Crystal & Space group & Case & Theory & E(ε) − E(0) [meV/atom] & σ$_{uniaxial}$ (tensile > 0) [GPa] \\
\hline
ZrGeTe$_4$ & Cmc2$_1$ & uniaxial strain ε = -1.2% along [001] & PET-MAD-S 1.6+D3(BJ) (machine-learned potential) & 0.731 & -0.663 \\